Simulation summary

When HfFe$_{6}$Sn$_{6}$ (P6/mmm, hexagonal) is calculated with r²SCAN, the largest atomic moment is 2.70 μB, the magnetisation is 0.00 T, the size of the spin polarisation at Fermi level is 0.00 % and the lead of parallel spins over the best other order is -10 meV per magnetic atom. When LiMg$_{2}$Ni$_{4}$AlO$_{8}$ (I4/mmm, tetragonal) is calculated with r2SCAN+U, the largest atomic moment is 1.65 μB, the magnetisation is 0.00 T and the lead of parallel spins over the best other order is -126 meV per magnetic atom. When Cd3MnO4 (Cmmm) is calculated with r2SCAN+U, the largest atomic moment is 4.32 μB, the magnetisation is 0.00 T, the size of the spin polarisation at Fermi level is 0.00 % and the lead of parallel spins over the best other order is -12 meV per magnetic atom. We ran r2SCAN+U on FeO$_{2}$ (I-42d, tetragonal) and found that its largest atomic moment is 2.98 μB, its magnetisation is 0.00 T and its lead of parallel spins over the best other order is -148 meV per magnetic atom.